DFT results

reaction Ir(cod)(Cp)* → Ir(Cp)* + cod* on Ir(211) precovered with 7.7 CO per nm², 1.82 nm² cell, cod: 1,5-cyclooctadiene; RPBE//rev-vdW-DF2 (remark: the barrier may be too high, as the path starts above the reactants' lowest state; no saddle was found on the path); apparent barrier along the proposed path, referenced to the gas-phase reactant 8.45 eV
TiBr<sub>4</sub>(ads) → TiBr<sub>3</sub>(ads) + Br(ads) on C54 TiSi<sub>2</sub>(111) (Si termination, N(CH<sub>3</sub>)<sub>2</sub> precoverage 3.7 nm⁻²), periodic surface cell of 1.36 square nanometres; r²SCAN+rVV10//rev-vdW-DF2 (remark: the same calculation in rev-vdW-DF2 missed its lab check on clean surfaces' barriers; the surface itself rearranges; the layer rearranges into a higher form than its reference, and a lower one may exist; the barrier may be far too high, as the top wasn't joined to the reactant; no saddle, as the path falls straight to the products); apparent barrier along the proposed path, referenced to the gas-phase reactant 0.55 eV
reaction AlH3(N(CH3)3)* → AlH3* + N(CH3)3* on Al/Co-terminated CoAl(110) precovered with 6.6 Cl per nm², periodic surface cell of 0.91 square nanometres; RPBE//rev-vdW-DF2 (remark: no saddle was found on the path); apparent barrier along the proposed path, referenced to the gas-phase reactant -0.90 eV
Br loss from MoO<sub>2</sub>Br<sub>2</sub>* to give MoO<sub>2</sub>Br* and Br* on the Si-terminated (112) facet of tetragonal-phase MoSi<sub>2</sub> already covered by 6.5 Br adatoms per nm², periodic surface cell of 1.24 square nanometres; optB88-vdW//rev-vdW-DF2 (remark: the same calculation in rev-vdW-DF2 missed its lab check on clean surfaces' barriers; the layer has a lower arrangement that the search missed; the surface itself rearranges; no saddle, and the path may rise further); apparent barrier along the proposed path, referenced to the gas-phase reactant -1.23 eV
the reaction Ti(CH3)Cl3* → TiCl3* + CH3* on Al-terminated γ-TiAl(110) precovered with 8.8 Cl per nm², 1.37 nm² cell; r²SCAN+rVV10//rev-vdW-DF2 (remark: the same calculation in rev-vdW-DF2 missed its lab check on clean surfaces' barriers; the layer has a lower arrangement that the search missed; the surface itself rearranges; counts from the reactant's rearranged layer; the top may be too high, as its layer is in a higher form than the reactant's; the search may have missed a lower arrangement of the layer; may include a further rebuilding of the surface; the layer is metastable; no saddle, and the path may rise further; the slab's lower magnetic state isn't used); apparent barrier along the proposed path, referenced to the gas-phase reactant 1.22 eV
the reaction Co(CO)3(NO)* → Co(CO)2(NO)* + CO* on Co/Si-terminated CoSi(100) precovered with 12.8 H per nm², 1.17 nm² cell; rev-vdW-DF2 (remark: this method missed its lab check on clean surfaces' barriers; the layer rearranges into a higher form than its reference, and a lower one may exist; the barrier may be far too high, as the top wasn't joined to the reactant; no saddle, as the path falls straight to the products); apparent barrier along the proposed path, referenced to the gas-phase reactant -0.43 eV
reaction AlH3(N(CH3)3)* → AlH3* + N(CH3)3* on Rh(111) precovered with 2.5 Me-amd per nm², 1.57 nm² cell, Me-amd: N,N'-dimethylacetamidinate; RPBE//rev-vdW-DF2 (remark: no saddle, and the path may rise further); apparent barrier along the proposed path, referenced to the gas-phase reactant -0.79 eV